Simulation summary

formula, symmetry, case, functional, remark, result
pristine p(2×2)-reconstructed Si(100) with buckled dimers, -, "Ta atom (in Cl4Ta; bonded to 4 Cl, and to Si of the surface) of reacted TaCl5 (split into Cl4Ta (on Si) and Cl (on Si)), adsorption density 0.85 nm⁻²", HSE06 ΔSCF on r2SCAN+rVV10 geometries, "not checked against measurements; other products may be lower; less sure, as electrons probably drifted into a level that the hole pulls down; less sure for a transition metal in a compound", Ta 4f7/2 BE shift from Ta with 5 bonded Cl neighbors in TaCl₅ vapor -3.62 eV
amorphous oxide with a metal composition of In:Ga:Zn = 1:3:2, -, "Zn atom (bonded to 4 O; 3.48 Å from the defect) (the higher in coupling of 2 such) at an O vacancy (charge 0; the missing O was bonded to 3 Ga; nearest metals Ga at 1.4 Å, Ga at 1.7 Å, Ga at 1.9 Å, Zn at 3.5 Å and Zn at 3.5 Å)", HSE06 on r2SCAN geometries, such values missed their lab check; a learned potential made the glass, C_Q(⁶⁷Zn) 17.5 MHz
GaF₃(011̄2) (5-fold-coordinated site), -, "reaction Ga* + 3 F* + 2 SiCl4(g) → Ga vacancy + GaFCl2(g) + 2 SiFCl3(g) at a top Ga atom (originally bonded to 5 F), A = 2.01 nm² per surface cell", RPBE//r2SCAN+rVV10, r2SCAN+rVV10 missed its lab check on which materials etch, net reaction energy per atom removed 0.60 eV
InGaZnO₄, P2/m, "Zn_{In} center, Ga and Zn ordered in rows, charge +1, spin 1, on the In site with 6 O at a mean 2.19 Å, about Cs symmetry, nucleus: Zn with 4 O at 1.95 to 2.06 Å, 2.06 Å from the atom with the most spin, mean of 2 alike", r2SCAN on HSE06 geometries, the isotropic part lacks core polarization, isotropic part of the zinc-67 hyperfine coupling -14.3 MHz; ⁶⁷Zn anisotropic hyperfine constant b (A∥ = a + 2b) 2.98 MHz
"benzene adsorbed on diamond(100)-(2×1), with one H on each dimer atom", -, "not dissociated, surface concentration 0.99E14 cm-2", r2SCAN+rVV10, not checked against measurements, adsorbate binding energy Eb (more negative = stronger binding) -0.40 eV
Cu3Au-type Mg₃In, -, r2SCAN-optimized geometry, DFT (r2SCAN), -, ⟨vF⟩ 12.0 ×10⁵ m/s
α-cristobalite SiO₂(101) surface with 4.9 single silanol groups per nm², -, "adsorbed product of the step O-HfCl3* + H2Se → O-HfCl2(SeH)* + HCl (earlier: HfCl4 binds at O-H and loses Cl as HCl), adsorption density 0.61 nm⁻²", r2SCAN on r2SCAN+rVV10 geometries, the product may have lower forms, vacuum level with the adsorbate relative to that of the adsorbate-free surface 0.46 eV
monoclinic HfO₂, -, "C_{O} center, 3-fold Hf-coordinated O site, mean distance 2.08 Å, total magnetic moment 0 μB for q = +4 and 1 μB for q = +3, metastable configuration for q = +4", HISS, it has rearranged away from the named sites; the host also self-traps holes; such values missed their lab check, "vertical luminescence energy for valence-band hole capture, initial defect charge +3 1.34 eV; vertical excitation energy from the VBM to the defect level, initial charge state +4 4.34 eV"
"oxygen interstitial defect in a-In-Zn-O, In/Zn = 2/1", -, "at a site where it rests at charge 0 as a peroxide ion, with O bonded to Zn at 1.96 Å, In at 2.20 Å, In at 2.56 Å, and O bonded to Zn at 2.03 Å, In at 2.23 Å, Fermi level at the conduction band minimum, against ½O2", HISS, "a learned potential made the glass; not checked against measurements, and a related check on crystals missed; a single hole may be bound too weakly; one site in one model", "defect formation energy, q = -1 -0.35 eV"
alpha-Ga₂O₃, -, Siᵢ center, DD-RSH-CAM, -, "nearest-neighbour Si–O distance, charge state +4 1.78 Å; nearest-neighbour Si–O distance, charge state +2 1.64 Å; nearest-neighbour Si–O distance, charge state 0 1.78 Å"
3C-SiC, F-43m, "Li on C's site, in the growth that favours it most, with chemical potentials relative to the elements of -0.42 eV for Li and -0.59 eV for C", r2SCAN with HSE06 band edges, not checked against measurements, defect formation energy at the valence band maximum (q = +2) 2.50 eV; defect formation energy at the valence band maximum (q = +1) 4.14 eV; defect formation energy at the valence band maximum (q = -1) 8.74 eV
reaction Ru(dmpd)2* + O* → Ru(dmpd)* + CH3C(CH2)CHC(CH3)CH2O* on Ru(0001), -, "dmpd: 2,4-dimethylpentadienyl", RPBE//rev-vdW-DF2, this method puts whole depositions too far uphill, ΔE of reaction with adsorbates at infinite separation -0.94 eV
TaC, Fm3̄m, (111) coherent twin boundary with a cation twin plane, RPBE on r2SCAN geometries, not checked against measurements, planar fault energy 211 mJ/m²
an extra Co atom in amorphous Al2O3, -, "charge 0, mean over cells' lowest sites", r2SCAN+rVV10 on r2SCAN geometries, not checked against measurements; a learned potential made the glass; the glass settled further in some cells, solution energy relative to bulk Co 3.05 eV; solution energy relative to a free cobalt atom -1.84 eV
TaN(001)/a-HfO₂/TaN(001) (+4.8 O/nm²), -, mean line of the regular Ta atoms inside the electrode in a stack, LAK ΔSCF on r2SCAN geometries, "one small model of the interface; the stack has a lower, rebuilt form", "Ta 4f chemical shift with respect to TaF₅ vapour (solid's binding energy from the Fermi level, vapour's from the vacuum level) -11.78 eV"
amorphous Al2O3 with 7.2 OH per nm², -, "reaction CoCp(CO)2 → Co(C5H5)(CO)* + CO (CoCp(CO)2 = dicarbonyl(cyclopentadienyl)cobalt), 1.11 nm² cell", rev-vdW-DF2//r2SCAN+rVV10, r2SCAN+rVV10 missed its lab check on barriers; includes a surface proton's move; one patch of a glass that a learned potential made; the slab has a lower form, barrier height measured from the adsorbed state 1.66 eV